Relaxed structures from a DFT study of the reaction Ta-O-H* + AlMe3 → Ta-O-AlMe2* + CH4 (next cycle's ligand exchange; following O-H* + TaCl5 → O-TaCl4* + HCl and then O-TaCl4* + H2O → O-TaCl3(OH)* + HCl and then O-TaCl3(OH)* + H2O → O-TaCl2(OH)2* + HCl and then O-TaCl2(OH)2* + H2O → O-TaCl(OH)3* + HCl and then O-TaCl(OH)3* + H2O → O-Ta(OH)4* + HCl; the grafted Ta is bonded to one O and one OH of the surface) on α-cristobalite SiO2(101) with 4.9 single silanols per nm²

They can include metastable forms, forms that only their symmetry keeps from distorting, and reference structures, such as a clean host or a free molecule. Many lattices were held, and may come from another functional. Learned potentials proposed many of the starting structures, and made any amorphous part.

A slab (1 Al, 3 C, 28 H, 68 O, 32 Si and 1 Ta atoms), relaxed in r2SCAN+rVV10 with the first 40 atoms held:
133
Lattice="12.8567 0 0 -2.0524 12.6918 0 0 0 27.5" pbc="T T F"
H 7.08 2.814 6
H 3.353 5.987 6
H -0.375 9.16 6
H 8.755 12.333 6
H 1.73 0.184 6.474
H 10.859 3.357 6.474
H 7.132 6.53 6.474
H 3.405 9.703 6.474
O 5.86 1.102 7.332
O 2.133 4.275 7.332
O 11.262 7.448 7.332
O 7.535 10.621 7.332
Si 6.589 2.542 7.355
Si 2.862 5.715 7.355
Si -0.866 8.888 7.355
Si 8.264 12.061 7.355
Si 2.254 0.295 7.843
O 9.267 0.518 7.773
Si 11.383 3.467 7.843
O 5.539 3.691 7.773
Si 7.656 6.64 7.843
O 1.812 6.864 7.773
Si 3.929 9.813 7.843
O 10.941 10.037 7.773
O 0 2.816 7.898
O 9.129 5.989 7.898
O 5.402 9.162 7.898
O 1.675 12.335 7.898
Si 5.232 0.017 8.345
O 2.383 1.84 8.29
Si 1.505 3.19 8.345
O 11.512 5.013 8.29
Si 10.634 6.363 8.345
O 7.785 8.186 8.29
Si 6.907 9.536 8.345
O 4.058 11.358 8.29
O 7.806 2.577 8.414
O 4.078 5.75 8.414
O 0.351 8.923 8.414
O 9.481 12.096 8.414
Si 9.108 1.722 8.852
O 10.408 2.678 8.864
Si 5.378 4.891 8.851
O 6.678 5.85 8.864
Si 1.652 8.063 8.851
O 2.952 9.023 8.866
Si 10.782 11.237 8.857
O -0.775 12.195 8.864
O 5.224 0.679 9.815
O 1.518 3.842 9.818
O 10.654 7.016 9.818
O 6.897 10.18 9.826
O 5.191 4.304 10.344
O 1.474 7.452 10.336
O 8.94 1.155 10.358
O 10.605 10.659 10.358
O 9.148 5.398 11.229
O 1.674 11.762 11.243
Si 4.528 0.479 11.254
O 0.05 2.208 11.254
Si 0.839 3.625 11.261
Si 9.959 6.8 11.252
O 5.418 8.582 11.297
Si 6.23 9.983 11.278
O 3.542 1.707 11.592
O -0.178 4.845 11.57
O 8.957 8.028 11.564
O 5.23 11.212 11.605
Si 9.406 1.412 11.891
Si 5.654 4.545 11.878
Si 1.918 7.713 11.872
Si 11.061 10.891 11.9
O 10.862 0.797 12.196
O 9.517 2.983 12.236
O 7.123 3.939 12.152
O 5.781 6.126 12.196
O 3.382 7.106 12.187
O 2.045 9.294 12.152
O -0.328 10.284 12.19
O -1.683 12.463 12.242
O 5.709 0.489 12.361
Si 12.422 1.16 12.402
O 1.991 3.67 12.391
Si 8.665 4.347 12.374
O 11.109 6.809 12.392
Si 4.933 7.48 12.386
O 7.402 10.003 12.392
Si 1.231 10.67 12.36
Si -0.416 5.952 12.731
Si 8.718 9.126 12.736
Si 4.994 12.367 12.713
O 8.321 0.654 12.829
Si 3.312 2.809 12.773
O 4.595 3.8 12.842
O 0.844 6.966 12.826
O 9.992 10.117 12.843
O 8.899 5.037 13.833
O 1.625 11.277 13.804
O -0.159 1.824 13.861
O 5.184 8.076 13.892
O -0.761 5.223 14.146
O 8.343 8.362 14.127
H 0.759 1.791 14.175
O 2.95 2.122 14.184
H 9.799 4.969 14.185
H 6.114 8.172 14.159
O 4.683 11.679 14.178
H -0.326 4.385 14.342
H 8.706 7.478 14.263
H 3.607 1.548 14.65
H 4.009 9.013 14.842
H 5.468 11.589 14.785
H 7.387 11.979 14.852
H 7.273 1.84 15.301
O 3.293 9.532 15.258
O 4.747 0.551 15.421
Ta 2.677 11.302 15.413
H 6.916 10.471 15.648
H 5.498 1.082 15.727
C 7.065 11.549 15.809
C 7.441 1.705 16.379
H 7.965 11.594 16.44
H 8.337 2.304 16.591
O 1.303 11.003 16.657
H 6.634 2.22 16.919
H 0.932 10.155 16.914
O 4.167 11.566 16.859
Al 5.781 12.556 17.01
H 4.281 10.752 17.365
C 6.249 12.342 18.906
H 9.271 0.109 19.133
H 6.335 11.292 19.216
H 7.571 0.12 19.575

A slab (1 Al, 3 C, 28 H, 68 O, 32 Si and 1 Ta atoms), relaxed in r2SCAN+rVV10 with the first 40 atoms held:
133
Lattice="12.8567 0 0 -2.0524 12.6918 0 0 0 27.5" pbc="T T F"
H 7.08 2.814 6
H 3.353 5.987 6
H -0.375 9.16 6
H 8.755 12.333 6
H 1.73 0.184 6.474
H 10.859 3.357 6.474
H 7.132 6.53 6.474
H 3.405 9.703 6.474
O 5.86 1.102 7.332
O 2.133 4.275 7.332
O 11.262 7.448 7.332
O 7.535 10.621 7.332
Si 6.589 2.542 7.355
Si 2.862 5.715 7.355
Si -0.866 8.888 7.355
Si 8.264 12.061 7.355
Si 2.254 0.295 7.843
O 9.267 0.518 7.773
Si 11.383 3.467 7.843
O 5.539 3.691 7.773
Si 7.656 6.64 7.843
O 1.812 6.864 7.773
Si 3.929 9.813 7.843
O 10.941 10.037 7.773
O 0 2.816 7.898
O 9.129 5.989 7.898
O 5.402 9.162 7.898
O 1.675 12.335 7.898
Si 5.232 0.017 8.345
O 2.383 1.84 8.29
Si 1.505 3.19 8.345
O 11.512 5.013 8.29
Si 10.634 6.363 8.345
O 7.785 8.186 8.29
Si 6.907 9.536 8.345
O 4.058 11.358 8.29
O 7.806 2.577 8.414
O 4.078 5.75 8.414
O 0.351 8.923 8.414
O 9.481 12.096 8.414
Si 9.108 1.721 8.851
O 10.408 2.678 8.864
Si 5.378 4.89 8.851
O 6.678 5.85 8.865
Si 1.652 8.062 8.85
O 2.952 9.022 8.867
Si 10.782 11.237 8.856
O -0.774 12.194 8.864
O 5.232 0.688 9.809
O 1.524 3.84 9.819
O 10.66 7.012 9.82
O 6.872 10.186 9.829
O 5.189 4.294 10.34
O 1.477 7.441 10.332
O 8.94 1.147 10.352
O 10.601 10.658 10.356
Si 4.542 0.467 11.247
O 0.069 2.19 11.247
O 9.165 5.378 11.228
O 1.702 11.742 11.212
Si 0.853 3.61 11.263
Si 9.973 6.783 11.256
O 5.45 8.546 11.299
Si 6.233 9.965 11.293
O 3.539 1.678 11.594
O -0.168 4.824 11.579
O 8.967 8.006 11.572
O 5.204 11.153 11.683
Si 9.418 1.394 11.882
Si 5.663 4.516 11.873
Si 1.93 7.696 11.866
Si 11.076 10.88 11.893
O 7.136 3.911 12.13
O 2.062 9.277 12.141
O 10.876 0.777 12.171
O 9.533 2.964 12.235
O 5.791 6.093 12.202
O 3.395 7.086 12.175
O -0.308 10.272 12.156
O -1.668 12.449 12.249
O 5.724 0.485 12.349
Si 1.25 10.657 12.33
Si 12.432 1.146 12.394
O 2.007 3.653 12.392
Si 8.675 4.325 12.366
O 11.123 6.792 12.394
Si 4.947 7.45 12.382
O 7.428 9.998 12.381
Si -0.402 5.936 12.736
Si 8.737 9.116 12.732
Si 4.997 12.358 12.743
O 8.337 0.629 12.815
Si 3.32 2.781 12.776
O 4.61 3.764 12.837
O 0.858 6.951 12.823
O 10.02 10.095 12.842
O 8.894 5.01 13.829
O 1.643 11.277 13.769
O -0.164 1.818 13.853
O 5.197 8.041 13.892
O 8.35 8.371 14.132
H 0.748 1.774 14.182
O 2.955 2.097 14.187
H 9.791 4.944 14.188
O -0.741 5.212 14.155
H 6.126 8.151 14.154
O 4.702 11.745 14.248
H -0.331 4.358 14.335
H 8.728 7.498 14.293
H 3.582 1.5 14.663
H 4.034 8.961 14.796
H 5.258 12.134 14.957
O 3.303 9.483 15.187
H 8.009 1.371 15.36
Ta 2.615 11.211 15.423
O 4.601 0.458 15.556
H 7.004 12.668 15.681
C 8.414 0.733 16.155
H 5.051 0.976 16.247
O 1.204 10.788 16.585
H 9.128 1.379 16.688
H 0.919 9.901 16.824
O 4.062 11.457 16.896
H 4.405 10.616 17.218
H 5.693 2.425 17.289
Al 7.158 0.19 17.612
C 5.866 1.643 18.043
H 4.885 1.301 18.396
H 6.579 11.117 18.833
H 6.306 2.183 18.892
C 5.957 11.97 19.134
H 6.623 12.642 19.689
H 5.23 11.593 19.864

A slab (1 Al, 3 C, 28 H, 68 O, 32 Si and 1 Ta atoms), relaxed in r2SCAN+rVV10 with the first 40 atoms held:
133
Lattice="12.8567 0 0 -2.0524 12.6918 0 0 0 27.5" pbc="T T F"
H 7.08 2.814 6
H 3.353 5.987 6
H -0.375 9.16 6
H 8.755 12.333 6
H 1.73 0.184 6.474
H 10.859 3.357 6.474
H 7.132 6.53 6.474
H 3.405 9.703 6.474
O 5.86 1.102 7.332
O 2.133 4.275 7.332
O 11.262 7.448 7.332
O 7.535 10.621 7.332
Si 6.589 2.542 7.355
Si 2.862 5.715 7.355
Si -0.866 8.888 7.355
Si 8.264 12.061 7.355
Si 2.254 0.295 7.843
O 9.267 0.518 7.773
Si 11.383 3.467 7.843
O 5.539 3.691 7.773
Si 7.656 6.64 7.843
O 1.812 6.864 7.773
Si 3.929 9.813 7.843
O 10.941 10.037 7.773
O 0 2.816 7.898
O 9.129 5.989 7.898
O 5.402 9.162 7.898
O 1.675 12.335 7.898
Si 5.232 0.017 8.345
O 2.383 1.84 8.29
Si 1.505 3.19 8.345
O 11.512 5.013 8.29
Si 10.634 6.363 8.345
O 7.785 8.186 8.29
Si 6.907 9.536 8.345
O 4.058 11.358 8.29
O 7.806 2.577 8.414
O 4.078 5.75 8.414
O 0.351 8.923 8.414
O 9.481 12.096 8.414
Si 1.645 8.063 8.846
Si 9.107 1.72 8.857
O 10.408 2.675 8.866
Si 5.377 4.891 8.852
O 6.678 5.849 8.867
O 2.954 9.015 8.869
Si 10.786 11.238 8.854
O -0.774 12.2 8.863
O 5.235 0.685 9.813
O 1.532 3.854 9.809
O 10.655 7.006 9.824
O 6.918 10.156 9.84
O 5.182 4.303 10.345
O 1.394 7.466 10.323
O 8.933 1.153 10.368
O 10.642 10.658 10.355
O 0.088 2.181 11.218
Si 0.863 3.604 11.248
O 1.785 11.68 11.225
Si 4.574 0.43 11.259
O 9.214 5.349 11.252
Si 10.002 6.768 11.276
O 5.482 8.525 11.312
Si 6.305 9.92 11.313
O 3.549 1.612 11.64
O -0.167 4.8 11.581
O 8.989 7.976 11.621
O 5.28 11.13 11.662
Si 1.927 7.651 11.836
Si 9.434 1.372 11.897
Si 5.668 4.493 11.878
Si -1.727 10.888 11.887
O 3.396 6.991 11.961
O 7.148 3.893 12.101
O 10.903 0.763 12.151
O 2.1 9.215 12.2
O -0.256 10.277 12.167
O -1.615 12.461 12.234
O 5.779 0.461 12.344
O 9.531 2.935 12.283
O 5.783 6.06 12.266
Si 4.91 7.411 12.329
Si 12.458 1.142 12.371
O 2.03 3.644 12.361
Si 8.681 4.306 12.378
O 11.17 6.786 12.394
O 7.475 9.939 12.421
Si 1.311 10.618 12.361
Si 5.039 12.316 12.723
Si 3.32 2.759 12.777
O 4.634 3.709 12.84
Si -0.379 5.905 12.751
O 0.907 6.89 12.835
Si 8.821 9.099 12.788
O 10.063 10.132 12.831
O 8.384 0.576 12.861
O -0.151 1.831 13.826
O 8.838 4.994 13.847
O 5.033 8.065 13.824
O 1.724 11.256 13.788
H 0.764 1.801 14.153
O 2.904 2.123 14.198
H 9.738 5.033 14.202
O -0.723 5.168 14.159
O 8.694 8.413 14.244
O 4.644 11.649 14.196
H -0.367 4.281 14.297
H 8.483 7.474 14.281
H 4.884 7.427 14.545
H 3.808 9.071 14.56
H 3.533 1.546 14.693
H 3.206 6.023 14.685
H 5.314 11.55 14.888
O 3.144 9.352 15.228
O 4.596 0.566 15.537
H 0.254 8.32 15.503
Ta 2.669 11.316 15.481
C 3.507 6.287 15.708
H 4.599 6.153 15.791
H 5.159 1.076 16.128
H 3.109 5.477 16.336
H 0.416 6.85 16.415
C 0.709 7.909 16.415
Al 2.705 7.954 16.45
O 1.306 10.829 16.633
H 0.899 9.947 16.738
O 4.158 11.435 16.723
H 0.166 8.33 17.275
H 4.293 10.733 17.373
H 4.621 8.729 18.047
C 3.541 8.548 18.146
H 3.086 9.449 18.581
H 3.453 7.778 18.923

A slab (1 Al, 3 C, 28 H, 68 O, 32 Si and 1 Ta atoms), relaxed in r2SCAN+rVV10 with the first 40 atoms held:
133
Lattice="12.8567 0 0 -2.0524 12.6918 0 0 0 27.5" pbc="T T F"
H 7.08 2.814 6
H 3.353 5.987 6
H -0.375 9.16 6
H 8.755 12.333 6
H 1.73 0.184 6.474
H 10.859 3.357 6.474
H 7.132 6.53 6.474
H 3.405 9.703 6.474
O 5.86 1.102 7.332
O 2.133 4.275 7.332
O 11.262 7.448 7.332
O 7.535 10.621 7.332
Si 6.589 2.542 7.355
Si 2.862 5.715 7.355
Si -0.866 8.888 7.355
Si 8.264 12.061 7.355
Si 2.254 0.294 7.843
O 9.266 0.518 7.774
Si 11.383 3.467 7.843
O 5.539 3.691 7.774
Si 7.656 6.64 7.843
O 1.812 6.864 7.774
Si 3.929 9.813 7.843
O 10.942 10.037 7.774
O 0 2.816 7.898
O 9.129 5.989 7.898
O 5.402 9.162 7.898
O 1.675 12.335 7.898
Si 5.232 0.017 8.345
O 2.383 1.84 8.29
Si 1.505 3.19 8.345
O 11.512 5.013 8.29
Si 10.634 6.363 8.345
O 7.785 8.186 8.29
Si 6.907 9.536 8.345
O 4.058 11.358 8.29
O 7.806 2.577 8.414
O 4.078 5.75 8.414
O 0.351 8.923 8.414
O 9.48 12.096 8.414
Si 9.108 1.721 8.853
O 10.408 2.678 8.865
Si 5.378 4.891 8.851
O 6.678 5.851 8.865
Si 1.652 8.063 8.851
O 2.953 9.023 8.867
Si 10.782 11.237 8.857
O -0.775 12.195 8.866
O 5.225 0.68 9.815
O 1.516 3.838 9.822
O 10.657 7.017 9.818
O 6.9 10.181 9.826
O 5.189 4.301 10.343
O 1.477 7.451 10.336
O 8.939 1.153 10.359
O 10.601 10.657 10.356
O 9.147 5.401 11.229
O 1.665 11.771 11.239
Si 4.526 0.483 11.253
O 0.042 2.216 11.268
Si 0.838 3.628 11.266
Si 9.96 6.803 11.252
O 5.417 8.587 11.299
Si 6.231 9.987 11.277
O 3.545 1.715 11.589
O -0.171 4.855 11.575
O 8.959 8.032 11.561
O 5.232 11.218 11.598
Si 9.403 1.412 11.891
Si 5.654 4.547 11.876
Si 1.92 7.721 11.87
Si 11.058 10.89 11.897
O 2.048 9.304 12.139
O 10.857 0.794 12.201
O 9.516 2.984 12.234
O 7.122 3.94 12.152
O 5.781 6.128 12.187
O 3.382 7.112 12.193
O -0.331 10.281 12.184
O -1.685 12.463 12.234
O 5.704 0.488 12.362
Si 12.417 1.158 12.407
O 1.991 3.67 12.398
Si 8.664 4.348 12.372
O 11.107 6.811 12.394
Si 4.935 7.482 12.385
O 7.402 10.006 12.391
Si 1.227 10.675 12.353
Si -0.413 5.964 12.734
Si 8.718 9.129 12.735
Si 4.991 12.368 12.711
O 8.315 0.658 12.83
Si 3.314 2.811 12.774
O 4.594 3.806 12.842
O 0.843 6.983 12.826
O 9.993 10.119 12.846
O 8.899 5.035 13.832
O 1.616 11.28 13.799
O -0.166 1.804 13.874
O 5.194 8.068 13.894
O 8.34 8.36 14.123
H 0.752 1.768 14.188
O 2.964 2.119 14.186
H 9.798 4.967 14.184
O -0.753 5.243 14.154
H 6.125 8.166 14.155
O 4.682 11.67 14.172
H 8.715 7.482 14.264
H -0.291 4.425 14.37
H 3.625 1.546 14.645
H 4.011 8.998 14.824
H 5.475 11.563 14.769
H 7.354 11.836 14.776
O 3.284 9.518 15.22
H 7.335 1.789 15.323
O 4.764 0.538 15.424
Ta 2.68 11.288 15.402
H 5.525 1.058 15.725
H 6.954 10.375 15.691
C 7.072 11.464 15.77
C 7.496 1.636 16.399
H 7.99 11.59 16.362
H 8.394 2.226 16.628
O 1.309 10.988 16.65
H 6.688 2.145 16.943
H 0.901 10.143 16.857
O 4.167 11.526 16.856
Al 5.807 12.469 16.995
H 4.246 10.726 17.39
C 6.288 12.191 18.879
H 6.419 11.131 19.133
H 7.236 12.679 19.136
H 5.535 12.591 19.568

A slab (19 H, 68 O, 32 Si and 1 Ta atoms), relaxed in r2SCAN+rVV10 with the first 40 atoms held:
120
Lattice="12.8567 0 0 -2.0524 12.6918 0 0 0 27.5" pbc="T T F"
H 7.08 2.814 6
H 3.353 5.987 6
H -0.375 9.16 6
H 8.755 12.333 6
H 1.73 0.184 6.474
H 10.859 3.357 6.474
H 7.132 6.53 6.474
H 3.405 9.703 6.474
O 5.86 1.102 7.332
O 2.133 4.275 7.332
O 11.262 7.448 7.332
O 7.535 10.621 7.332
Si 6.589 2.542 7.355
Si 2.862 5.715 7.355
Si -0.866 8.888 7.355
Si 8.264 12.061 7.355
Si 2.254 0.294 7.843
O 9.266 0.518 7.774
Si 11.383 3.467 7.843
O 5.539 3.691 7.774
Si 7.656 6.64 7.843
O 1.812 6.864 7.774
Si 3.929 9.813 7.843
O 10.942 10.037 7.774
O 0 2.816 7.898
O 9.129 5.989 7.898
O 5.402 9.162 7.898
O 1.675 12.335 7.898
Si 5.232 0.017 8.345
O 2.383 1.84 8.29
Si 1.505 3.19 8.345
O 11.512 5.013 8.29
Si 10.634 6.363 8.345
O 7.785 8.186 8.29
Si 6.907 9.536 8.345
O 4.058 11.358 8.29
O 7.806 2.577 8.414
O 4.078 5.75 8.414
O 0.351 8.923 8.414
O 9.48 12.096 8.414
Si 9.108 1.72 8.854
O 10.408 2.677 8.866
Si 5.378 4.891 8.852
O 6.678 5.851 8.865
Si 1.652 8.063 8.852
O 2.953 9.022 8.866
Si 10.782 11.238 8.856
O -0.775 12.196 8.866
O 5.222 0.683 9.811
O 1.523 3.85 9.814
O 10.655 7.017 9.819
O 6.894 10.183 9.826
O 5.196 4.296 10.344
O 1.472 7.455 10.338
O 8.941 1.149 10.362
O 10.605 10.658 10.355
O 0.062 2.214 11.249
O 9.15 5.403 11.235
Si 4.547 0.487 11.261
Si 0.846 3.634 11.257
Si 9.963 6.804 11.254
O 5.429 8.588 11.312
Si 6.236 9.992 11.284
O 1.709 11.764 11.274
O 3.55 1.709 11.597
O -0.176 4.848 11.567
O 8.964 8.033 11.57
O 5.234 11.218 11.617
Si 9.419 1.409 11.891
Si 5.659 4.541 11.877
Si 1.924 7.714 11.873
Si 11.081 10.892 11.891
O 10.878 0.8 12.192
O 9.526 2.983 12.224
O 7.129 3.936 12.16
O 5.79 6.123 12.181
O 3.388 7.096 12.174
O 2.061 9.291 12.16
O -0.31 10.284 12.167
O -1.665 12.465 12.23
O 5.749 0.533 12.343
Si 12.439 1.161 12.393
O 1.999 3.681 12.387
Si 8.672 4.344 12.372
O 11.113 6.812 12.394
Si 4.937 7.473 12.381
O 7.418 10.021 12.388
Si 1.248 10.668 12.384
Si -0.411 5.956 12.73
Si 8.733 9.143 12.731
Si 5.01 12.38 12.719
Si 3.314 2.812 12.773
O 4.6 3.802 12.846
O 0.851 6.964 12.827
O 10.013 10.125 12.843
O 8.35 0.652 12.854
O 8.916 5.012 13.84
O 1.604 11.252 13.839
O -0.136 1.819 13.856
O 5.181 8.043 13.898
H 0.795 1.814 14.139
O -0.761 5.219 14.141
O 8.352 8.401 14.134
O 2.939 2.128 14.181
H 9.833 4.985 14.154
H 6.108 8.167 14.158
O 4.678 11.667 14.162
H -0.327 4.377 14.326
H 8.753 7.541 14.308
H 3.569 1.502 14.634
H 3.977 8.93 14.828
H 5.168 11.895 14.968
O 3.268 9.447 15.259
O 4.562 0.482 15.447
Ta 2.629 11.189 15.493
H 5.17 0.951 16.029
O 1.264 10.787 16.726
O 4.131 11.653 16.712
H 0.702 11.44 17.15
H 4.531 10.92 17.19

A slab (1 Al, 2 C, 24 H, 68 O, 32 Si and 1 Ta atoms), relaxed in r2SCAN+rVV10 with the first 40 atoms held:
128
Lattice="12.8567 0 0 -2.0524 12.6918 0 0 0 27.5" pbc="T T F"
H 7.08 2.814 6
H 3.353 5.987 6
H -0.375 9.16 6
H 8.755 12.333 6
H 1.73 0.184 6.474
H 10.859 3.357 6.474
H 7.132 6.53 6.474
H 3.405 9.703 6.474
O 5.86 1.102 7.332
O 2.133 4.275 7.332
O 11.262 7.448 7.332
O 7.535 10.621 7.332
Si 6.589 2.542 7.355
Si 2.862 5.715 7.355
Si -0.866 8.888 7.355
Si 8.264 12.061 7.355
Si 2.254 0.295 7.843
O 9.267 0.518 7.773
Si 11.383 3.467 7.843
O 5.539 3.691 7.773
Si 7.656 6.64 7.843
O 1.812 6.864 7.773
Si 3.929 9.813 7.843
O 10.941 10.037 7.773
O 0 2.816 7.898
O 9.129 5.989 7.898
O 5.402 9.162 7.898
O 1.675 12.335 7.898
Si 5.232 0.017 8.345
O 2.383 1.84 8.29
Si 1.505 3.19 8.345
O 11.512 5.013 8.29
Si 10.634 6.363 8.345
O 7.785 8.186 8.29
Si 6.907 9.536 8.345
O 4.058 11.358 8.29
O 7.806 2.577 8.414
O 4.078 5.75 8.414
O 0.351 8.923 8.414
O 9.481 12.096 8.414
Si 9.109 1.722 8.851
O 10.408 2.679 8.865
Si 5.378 4.891 8.853
O 6.679 5.85 8.864
Si 1.652 8.062 8.852
O 2.952 9.023 8.866
Si 10.781 11.237 8.854
O -0.774 12.193 8.865
O 5.225 0.679 9.814
O 1.526 3.838 9.821
O 10.66 7.013 9.82
O 6.889 10.178 9.829
O 5.194 4.305 10.347
O 1.476 7.449 10.336
O 10.585 10.655 10.349
O 8.946 1.151 10.356
O 9.165 5.378 11.227
Si 4.545 0.468 11.259
O 0.08 2.189 11.256
Si 0.858 3.612 11.268
Si 9.971 6.784 11.255
O 5.439 8.556 11.302
Si 6.236 9.965 11.287
O 1.703 11.745 11.252
O 3.552 1.686 11.606
O -0.166 4.822 11.585
O 8.964 8.007 11.57
O 5.22 11.175 11.639
Si 9.428 1.398 11.885
Si 5.666 4.533 11.881
Si 1.93 7.698 11.872
Si 11.068 10.87 11.883
O 7.137 3.922 12.141
O -0.321 10.247 12.124
O 10.886 0.783 12.18
O 9.534 2.967 12.242
O 5.795 6.109 12.216
O 3.394 7.084 12.175
O 2.063 9.277 12.161
O -1.661 12.438 12.239
Si 1.228 10.644 12.347
O 5.739 0.491 12.35
Si 12.446 1.138 12.396
O 2.009 3.652 12.402
Si 8.678 4.33 12.372
O 11.121 6.793 12.393
Si 4.941 7.464 12.396
O 7.42 9.993 12.389
Si -0.404 5.939 12.738
Si 8.733 9.112 12.733
Si 5.015 12.36 12.719
O 8.358 0.624 12.826
Si 3.33 2.791 12.786
O 4.614 3.781 12.845
O 0.858 6.949 12.825
O 10.011 10.099 12.841
O 8.907 5.02 13.831
O 1.549 11.248 13.808
O -0.141 1.788 13.864
O 5.18 8.068 13.899
O 8.361 8.365 14.134
H 0.783 1.778 14.162
O 2.98 2.106 14.201
H 9.805 4.95 14.187
O -0.751 5.218 14.156
H 6.108 8.159 14.166
O 4.721 11.689 14.198
H 8.734 7.487 14.284
H -0.301 4.392 14.364
H 3.643 1.526 14.664
H 7.343 2.162 14.923
H 4.036 9.095 14.922
H 5.267 12.018 14.926
O 3.312 9.592 15.343
Ta 2.553 11.316 15.437
O 4.695 0.521 15.47
H 8.398 1.083 15.823
C 7.544 1.767 15.927
H 7.916 2.612 16.518
Al 5.915 0.996 16.721
O 1.197 10.964 16.692
O 4.057 11.832 16.859
H 0.688 11.651 17.133
H 4.472 11.224 17.473
H 4.793 2.809 18.136
C 5.123 1.78 18.323
H 4.248 1.231 18.689
H 5.834 1.834 19.156

A slab (1 Al, 2 C, 24 H, 68 O, 32 Si and 1 Ta atoms), relaxed in r2SCAN+rVV10 with the first 40 atoms held:
128
Lattice="12.8567 0 0 -2.0524 12.6918 0 0 0 27.5" pbc="T T F"
H 7.08 2.814 6
H 3.353 5.987 6
H -0.375 9.16 6
H 8.755 12.333 6
H 1.73 0.184 6.474
H 10.859 3.357 6.474
H 7.132 6.53 6.474
H 3.405 9.703 6.474
O 5.86 1.102 7.332
O 2.133 4.275 7.332
O 11.262 7.448 7.332
O 7.535 10.621 7.332
Si 6.589 2.542 7.355
Si 2.862 5.715 7.355
Si -0.866 8.888 7.355
Si 8.264 12.061 7.355
Si 2.254 0.295 7.843
O 9.267 0.518 7.773
Si 11.383 3.467 7.843
O 5.539 3.691 7.773
Si 7.656 6.64 7.843
O 1.812 6.864 7.773
Si 3.929 9.813 7.843
O 10.941 10.037 7.773
O 0 2.816 7.898
O 9.129 5.989 7.898
O 5.402 9.162 7.898
O 1.675 12.335 7.898
Si 5.232 0.017 8.345
O 2.383 1.84 8.29
Si 1.505 3.19 8.345
O 11.512 5.013 8.29
Si 10.634 6.363 8.345
O 7.785 8.186 8.29
Si 6.907 9.536 8.345
O 4.058 11.358 8.29
O 7.806 2.577 8.414
O 4.078 5.75 8.414
O 0.351 8.923 8.414
O 9.481 12.096 8.414
Si 9.109 1.722 8.851
O 10.408 2.679 8.865
Si 5.378 4.891 8.853
O 6.679 5.85 8.865
Si 1.652 8.062 8.851
O 2.952 9.022 8.866
Si 10.781 11.237 8.854
O -0.774 12.193 8.866
O 5.229 0.684 9.811
O 1.526 3.837 9.821
O 10.664 7.012 9.82
O 6.884 10.179 9.83
O 5.192 4.307 10.348
O 1.475 7.444 10.334
O 10.584 10.654 10.349
O 8.947 1.151 10.355
O 9.174 5.371 11.225
O 1.71 11.739 11.231
Si 4.549 0.465 11.255
O 0.087 2.185 11.26
Si 0.866 3.607 11.271
Si 9.978 6.778 11.255
O 5.453 8.544 11.305
Si 6.241 9.958 11.292
O 3.551 1.677 11.61
O -0.159 4.818 11.591
O 8.968 7.997 11.573
O 5.218 11.157 11.663
Si 9.432 1.394 11.884
Si 5.668 4.525 11.882
Si 1.935 7.694 11.867
Si 11.073 10.866 11.881
O 7.142 3.915 12.13
O 2.071 9.274 12.15
O -0.314 10.243 12.115
O 10.89 0.778 12.173
O 9.54 2.963 12.245
O 5.796 6.099 12.227
O 3.397 7.078 12.17
O -1.658 12.433 12.243
O 5.742 0.484 12.347
Si 1.237 10.642 12.329
Si 12.449 1.133 12.399
O 2.02 3.651 12.4
Si 8.681 4.324 12.367
O 11.127 6.788 12.395
Si 4.944 7.455 12.397
O 7.432 9.99 12.386
Si -0.396 5.937 12.741
Si 8.741 9.106 12.734
Si 5.017 12.355 12.729
O 8.359 0.622 12.822
Si 3.334 2.781 12.791
O 4.623 3.766 12.848
O 0.862 6.953 12.827
O 10.023 10.088 12.841
O 8.901 5.018 13.828
O 1.563 11.249 13.786
O -0.146 1.783 13.867
O 5.173 8.064 13.901
O 8.369 8.359 14.136
H 0.772 1.753 14.184
O 2.975 2.103 14.205
H 9.795 4.94 14.192
O -0.735 5.222 14.165
H 6.1 8.166 14.169
O 4.736 11.712 14.222
H 8.722 7.471 14.271
H -0.293 4.39 14.367
H 3.626 1.522 14.682
H 4.024 9.092 14.909
H 5.235 12.145 14.932
H 7.382 2.137 14.989
O 3.298 9.592 15.323
Ta 2.529 11.312 15.439
O 4.676 0.513 15.494
H 8.384 0.932 15.783
C 7.57 1.651 15.955
H 8.008 2.42 16.602
O 1.116 10.971 16.635
Al 5.898 0.967 16.751
H 0.804 10.082 16.83
O 3.972 11.798 16.916
H 4.47 11.181 17.454
H 4.885 2.878 18.114
C 5.139 1.832 18.322
H 4.219 1.342 18.661
H 5.831 1.846 19.171
